Calculated properties

Within DFT (PBEsol), tetragonal spinel V2ZnO4 is found to have a net magnetization of 0.00 Bohr magnetons per atom.
Co3LuB2 [P6/mmm] (constrained to the ScCo3B2 lattice) was studied in LAK, where its net magnetization equals 0.19 Bohr magnetons per atom.
In experiments on Ni0.75Au0.25 (alloy, Fm-3m), the saturation moment per atom is 0.32 μB (quenched solid solution, from saturation magnetisation extrapolated to 0 K). Within revPBE, Ni3Au [Pm-3m] (remark: doubtful) is found to have a net magnetization of 0.37 Bohr magnetons per atom.
Al9Co3Sc [R32] was studied in DFT (PBE), where its net magnetization equals 0.00 Bohr magnetons per atom.